Computed values

| Crystal | Space group | System | Theory | Remark | Result |
|---|---|---|---|---|---|
| gas-phase ligand exchange InF3 + Si(CH3)3(N(CH3)2) → In(N(CH3)2)F2 + SiF(CH3)3 | - | - | ωB97X-D3(BJ) | - | In–N internuclear separation for the new bond in the first-listed product 1.97 Å; In-N Mayer BO (bond formed, product 1) 1.12; Hirshfeld stockholder charge on the first product's indium atom 0.83 e; Si–F internuclear separation for the new bond in the second-listed product 1.62 Å; MBO(Si–F) for the new bond in the second product 1.07; Hirshfeld atomic charge of Si in the second reaction product 0.45 e |
| A-lanthanum sesquioxide | - | Fe incorporated on the La sublattice (FeLa), total magnetic moment 7 μB for q = +2 and 6 μB for q = +1 | DD-r²SCAN | one vibration describes it poorly; the host also self-traps holes; such barriers missed their lab check, and real ones can be far lower | Marcus barrier for valence-band hole capture by the +1 charge state 0.00 eV |
| amorphous In-Ga-Zn-O (In:Ga:Zn = 1:4:1) | - | O atom (neighbours Ga at 1.84 Å (which has 4 O), Ga at 1.89 Å (4 O), Ga at 1.90 Å (4 O)), melt-quench model no. 8, without defects, 1 eV smearing, energy calibration from the experimental ZnO peak position | LAK with a full core hole on r²SCAN geometries | not checked against measurements; a learned potential made the glass | absolute height of the 1st of 2 peaks in the oxygen K-edge absorption spectrum 1.36 Mb; absolute height of the 2nd of 2 peaks in the oxygen K-edge absorption spectrum 0.83 Mb |
| amorphous HfO2 bearing 6.7 OH groups per square nanometer | - | surface Hf atom (bonded to 6 O, and to N of the adsorbate; 3.2 Å below the adsorbate-free surface's top heavy atom) beside intact adsorbed tBuNH2, adsorbed at a surface density of 0.84 × 10¹⁴ per cm² | PBEsol ΔSCF on r²SCAN+rVV10 geometries | its lab check passed, but had no case like this; one small patch, and a learned potential made the glass; less sure for a transition metal in a compound | Hf 4f7/2 CLS relative to the substrate component 0.18 eV |
| perovskite-type SrZrO3 in which cerium replaces 1 of the zirconium atoms in 8 formula units | - | SG P-1, σij = 0, pseudocubic a ≤ b ≤ c | PBEsol on r²SCAN+rVV10 geometries | not checked against measurements | average BEC of Sr along a 2.44 e; mean Born charge of strontium in the b direction 2.52 e; ⟨Z*cc⟩ of Sr 2.50 e; average BEC of Zr along a 5.96 e; mean Born charge of zirconium in the b direction 5.97 e; ⟨Z*cc⟩ of Zr 5.94 e |
| In2O3 (Ia-3) with Ce on 6.25% of the In sites (1.9×10²¹ cm⁻³) | - | periodic array of neutral dopants, site beside 6 O, at the undoped r2SCAN lattice, a competing form, moved to the site beside 6 O, site symmetry -3 | r2SCAN | not checked against measurements | ΔE relative to the preferred form with site symmetry 2 0.03 eV; average distance from Ce to its nearest neighbors 2.313 Å; Ce off-center displacement 0.00 Å; mag. moment/dopant 0.73 μ_B |
| diffusive transport of silicon along the Σ5[001](210) symmetric tilt GB in molybdenum (bcc) | - | - | PBEsol | the same calculation in r2SCAN missed its lab check | ΔE_sub of Si relative to the most stable Si state there 0.00 eV; energy of the Si–vacancy complex on Mo sites above the most stable Si configuration there 1.16 eV; energy of the Si interstitial/interstitialcy relative to the lowest-energy Si configuration there 1.65 eV |
| the reactant complex of the gas-phase abstraction Al(N(CH3)2)3 + F → Al(CH3NCH2)(N(CH3)2)2 + HF | - | doublet | ωB97X-D3(BJ) | - | length of the C–H bond that is cleaved in the reaction 1.10 Å; Mayer bond order of the C–H bond broken in the reaction 0.95; F–H distance (bond formed in the reaction) 2.60 Å; MBO of the F–H bond that forms in the reaction 0.00 |
| Si(001) with an overlayer of Al2O3 | - | O atom (bonded to 3 Al at 1.83 to 1.85 Å; 2.3 Å from the defect's centre; 2.7 Å into the amorphous Al2O3 from the interface) at an O vacancy (charge 0; 2.8 Å into the amorphous Al2O3 from the interface) in a stack | PBEsol ΔSCF on HSE06 geometries | atoms' shifts narrowly missed their lab check; one small model of the interface | O 1s core-level shift relative to the same atom in the defect-free structure 0.20 eV; O 1s core-level shift in the initial-state approximation, with respect to the same atom in the absence of the defect 0.52 eV; final-state (screening) contribution to the O 1s binding energy shift relative to the same atom in the defect-free structure -0.32 eV |
| alpha-aluminum(III) oxide | - | Mg incorporated on the Al sublattice paired with Y incorporated on the Al sublattice (MgAl–YAl), charge +2, spin 3/2, about C1 symmetry, nucleus: O with 3 Al at 1.89 to 2.14 Å, with the most spin | r²SCAN on HSE06 geometries | in a test radical the isotropic part was over 25% off the all-electron value | Fermi contact hyperfine coupling a_iso of ¹⁷O -28.4 MHz; electron–nuclear dipolar coupling constant T for ¹⁷O (A∥ = A_iso + 2T) -33.0 MHz |
| amorphous As2Se3 | - | reaction As-Se + HF → As-F + H-Se of one molecule with one As-Se bond, at one 2.41 Å bond picked as typical, with the attacked As bonded to 3 Se, and the leaving Se to 2 As at an angle of 94° to the bond, before the molecule comes | r²SCAN+rVV10 | a learned potential made the glass | q_Bader(attacked As) 0.48 e; atoms-in-molecules (AIM) net charge of the leaving selenium -0.34 e |
| zircon-type ZrSiO4 | - | La incorporated on the Zr sublattice paired with P incorporated on the Si sublattice (LaZr–PSi), energetically preferred configuration in each charge state | HSEsol | not checked against measurements | (+1/0) thermodynamic transition level above the valence band edge 0.21 eV; pressure coefficient of ε(+1/0) − EV -5 meV/GPa; pressure coefficient of the depth of the (+1/0) charge transition level below the conduction band edge 30 meV/GPa |
| solid Cr(C14H16)(CO)3 (C14H16 has SMILES C=C(C)CC1=C(C)Cc2ccccc21) | - | 4 formula units per primitive cell of the P21/c molecular crystal | rev-vdW-DF2 | this method missed its lab check on differences between like compounds; this functional's sublimation energies depend on the pseudopotentials | sublimation energy at 0 K without ZPE 131.4 kJ mol⁻¹; Δ_subH at 298 K (approximated by static Δ_subE − 2RT) 126.4 kJ mol⁻¹; cohesive energy of the crystal relative to unrelaxed molecules 138.5 kJ mol⁻¹; molecular relaxation energy (gas-phase minimum minus isolated molecule at its crystal geometry) -7.1 kJ mol⁻¹ |
| the reaction AlH(CH3)2* → Al(CH3)2* + H* on Al-terminated Al3Ti(110) precovered with 8.6 Br per nm² | - | 1.4 nm² cell | rev-vdW-DF2 | this method missed its lab check on clean surfaces' barriers; the surface itself rearranges; the layer rearranges into a lower form than its reference; an adsorbed state may be short-lived; the layer has a lower arrangement that the search missed; counts from the reactant's rearranged layer; may include a further rebuilding of the surface; a lower path, on which other bonds change too, may exist | forward barrier Ea,fwd, referenced to the adsorbed reactant 0.40 eV |
| amorphous In-Ga-Zn oxide (In:Ga:Zn = 3:2:1) | - | O atom (bonded to 4 In; 3.89 Å from the defect) at interstitial H (charge -1; as H on metal; nearest metals In at 1.8 Å, In at 1.9 Å, In at 2.7 Å, In at 3.0 Å and Zn at 3.2 Å) | r2SCAN | such values missed their lab check; a learned potential made the glass; usually not the lowest form at this charge | ¹⁷O quadrupole coupling C_Q (eQV_zz/h) 2.09 MHz; quadrupolar asymmetry parameter ηQ 0.22 |
| amorphous phase of GeO2 | - | reaction Ge-O + HCl → Ge-Cl + H-O of one molecule with one Ge-O bond, one typical bond, r = 1.75 Å, θ(Ge–O–Ge) = 126°, nearest neighbors of attacked Ge: 4 O, of leaving O: 2 Ge | r²SCAN+rVV10 | not checked against measurements; a learned potential made the glass | pre-reaction complex (PRC) formation energy from the free gas molecule and the empty glass host -0.38 eV |
| the aqueous oxidation of the Si-Si bond of SiHF2-SiH3 (a cluster model of silicon) by HO2⁻ | - | 3 further explicit waters, etchant at 1 mol/L, a second alternative to the lowest path found, multistep oxidation | ωB97M-V/SMD//B3LYP-D4 | this method missed its lab check; rough, as a constrained structure stands in for a saddle | activation free energy at 25 °C (largest rise from the reactants or any earlier minimum) 36.3 kJ mol⁻¹ |
| amorphous gallium-zinc oxide (2:1 Ga:Zn) | - | O atom (bonded to 1 Ga and 3 Zn at 1.91 to 2.23 Å), no defects, quench #3 | r2SCAN | such values missed their lab check; a learned potential made the glass | ¹⁷O quadrupole coupling C_Q (eQV_zz/h) 3.05 MHz; quadrupolar asymmetry parameter ηQ 0.72 |
| interstitial H at the Al3Sc(111)/N-terminated wurtzite AlN(000-1) coincidence interface | - | one solute per 1.16 nm² of interface, lattice-matched at 4:13 surface cells with a 13.9° twist, mismatch strain of 3.2% and 3.2% taken up by AlN | r2SCAN | not checked against measurements; an idealized interface, with no sites tried inside the AlN; on the faces it's nearly two separate defects; the conductor would break within itself first; the fracture surfaces are metastable | free-surface segregation energy (interstitial, bulk Al3Sc reference, solute on the Al3Sc fracture face, negative = binding) -1.42 eV |
| homogeneous gas reaction WOF4 + HF → W(OH)F5 (addition route) | - | - | transition-state theory with Eckart tunneling on CCSD(T)//ωB97X-D3(BJ) (ωB97X-V for some structures) | not checked against measurements; may be far slower at low pressure; its basis overbinds saddles with such heavy atoms, so the barrier is probably too low | log10 k at 100 °C (high-pressure limit, k in cm³ molecule⁻¹ s⁻¹) -23.7; log10 k at 200 °C (high-pressure limit, k in cm³ molecule⁻¹ s⁻¹) -21.5; log10 k at 300 °C (high-pressure limit, k in cm³ molecule⁻¹ s⁻¹) -20.0; log10 k at 400 °C (high-pressure limit, k in cm³ molecule⁻¹ s⁻¹) -19.0 |
| trigonal V2N (divanadium nitride) | P-31m, no. 162 | C diffusing interstitially, pathway passes through substitutional C on the N site, with the N atom kicked out | RPBE on rescaled r²SCAN geometries | not checked against measurements; the lowest interstitial has a host atom off its site, which may take a high barrier to reach; in the undisturbed crystal it would dissolve less, bind to vacancies more strongly and perhaps move faster | 3D migration energy barrier Em without zero-point correction 2.65 eV; migration energy Em for three-dimensional diffusion including r2SCAN ZPE 2.61 eV |
| diamond (carbon) | - | substitutional N dopant paired with a substitutional Sn dopant (NC–SnC), charge 0, spin 1/2, about Cs symmetry, nucleus: C with 4 C at 1.53 to 1.54 Å, 3.72 Å from the atom with the most spin, mean of 2 alike | HSE06 | - | isotropic ¹³C hyperfine coupling constant 13.2 MHz; dipolar part of the ¹³C hyperfine interaction, (A∥ − A_iso)/2 1.25 MHz; integrated spin magnetization in the atom's Voronoi volume 0.010 electrons; l = 0 projected spin population in the atom's PAW sphere 0.002 electrons; p contribution to the site's PAW-sphere spin magnetisation 0.005 electrons |
| amorphous Al2O3 on amorphous InGa3Zn2O8 | - | O vacancy with added S (charge 0; 0.6 Å into the amorphous Al2O3 from the interface; nearest its centre are S at 0.0 Å, Al at 2.3 Å and Al at 2.3 Å) in a stack | PBEsol on HSE06 geometries | atoms' shifts narrowly missed their lab check; one small model of the interface; includes a wider rearrangement of the stack | initial-state contribution to the defect-induced O 1s binding-energy shift of an atom 3.3 Å from the defect's center 0.13 eV; initial-state contribution to the defect-induced O 1s binding-energy shift of an atom 3.4 Å from the defect's center 0.23 eV |
| H-passivated Si(100)-2×1 surface made up of H–Si–Si–H dimers | - | gain peak (mostly the N-C stretch of CH3 bonded to N) in the infrared difference spectrum (after less before, reacting groups only, field normal to the surface, 20 cm-1 line width) of the step Si-H* + Hf(NEtMe)4 → Si-NEtMe* + HfH(NEtMe)3, supercell cross-section 1.2 nm² | r²SCAN+rVV10 | not checked against measurements; the product may have lower forms | IR intensity gain per cell, expressed as a single line of equal peak height 24 km/mol |
| rutile SnO2 | P42/mnm | Ni on Sn's site, charge -1, spin 3/2, about D2h symmetry, nucleus: Sn with 6 O at 2.05 to 2.09 Å, 3.67 Å from the atom with the most spin, mean of 4 alike | PBEsol on HSE06 geometries | the ground state is unsure; the isotropic part lacks core polarization | isotropic ¹¹⁹Sn hyperfine coupling constant A_iso -30.9 MHz; anisotropic ¹¹⁹Sn hyperfine coupling constant b (A∥ = a + 2b) -1.66 MHz |
| low-cristobalite SiO2(101) surface with 4.9 F per 100 Å² | - | etch step (*O)3SiF + HF(g) + NH3(g) → (*O)2SiF2 + *OH + NH3(g) (HF breaking the Si-O back bond, with NH3 as the proton's relay), supercell cross-section 1.63 nm² | HSE06-D3(BJ)//r²SCAN+rVV10 with a ωB97M-V cluster correction | not checked against measurements | pre-reaction coadsorption energy of the two molecules (negative values indicate binding) -0.96 eV; reaction energy from separated reactants to separated products -0.30 eV; energy of the adsorbed products relative to the separated reactants -0.68 eV; desorption energy E_des of the volatile product 0.38 eV |
| AB-type Ru-on-Ru(10-11) thermal ALD (A = Ru(acac)3, B = HCOOH) | - | doses: 10 Pa for 2 s then 100 Pa for 10 s, with 5 s purges, acac: acetylacetonate | a mean-field microkinetic model on rev-vdW-DF2 (worse than guessing on published processes) | this model missed its lab check; the precursor already loosens a ligand as it lands; the model has no sink for the precursor's carbon, so any that stays limits growth; no sign that the precursor is stable; rests on which adsorbates are assumed to crowd each other; the precursor may go on decomposing, so the real window may end far lower; the film may be impure | upper temperature limit of the ALD window (scanned from 50 to 400 °C) 400 °C |
| rhombohedral Bi2Se3 | R-3m | interstitial Fe | HSE06 | a lower state may be missing; spin-orbit coupling matters here, and is left out; less sure for a partly filled d or f shell; a charge may not be stable; this method missed its lab check | (+3/+2) thermodynamic transition level above the valence band edge 0.08 eV; (+3/+2) thermodynamic transition level below the conduction band edge 0.76 eV |
| single In adatom on suspended single-layer 1H-MoS2 containing one S vacancy in its upper face, at 6% biaxial tension | - | adatom binding site reached from the lower side | r²SCAN+rVV10 | - | In Bader charge 0.72 e; Hirshfeld moment on In 0.00 μ_B; total spin moment of the cell 1 μ_B; nearest-neighbor In–S distance 2.84 Å; nearest-neighbor In–Mo distance 3.50 Å |
| layered hexagonal (held flat) Zn0.67Mg0.33O with uncompensated vacancies on 4.17% of the O sites | - | zero external stress, random alloy modelled by one Zn32Mg16O46 SQS | r2SCAN | not checked against measurements | energy above the wurtzite phase 64.9 meV per formula unit |
| Mo substituting for Si at the coincidence interface of Si-terminated CoSi2(111) with Ta-terminated WC-type TaN(0001) | - | substituting on the most open Si site, one solute atom per 0.86 nm², matched at 7:12 surface cells, rotated by 10.9°, TaN strained by -2.2% and -2.2% | r2SCAN | not checked against measurements; an idealized interface, with no sites tried inside the TaN; may depend strongly on the coverage | E_seg relative to a substitutional site in bulk CoSi2 (negative if bound) 1.28 eV |
| zinc-blende gallium monophosphide | - | S incorporated on the P sublattice paired with S incorporated on the P sublattice (SP–SP), charge +1, spin 1/2, about C2v symmetry, nucleus: P with 4 Ga at 2.32 to 2.36 Å, 6.0 Å from the atom with the most spin, mean of 2 alike | DD-PBE0 on HSE06 geometries | this charge is never the stable one; the isotropic part lacks core polarization | A_iso(³¹P) 62.0 MHz; b(³¹P) (A∥ = a + 2b) 2.94 MHz |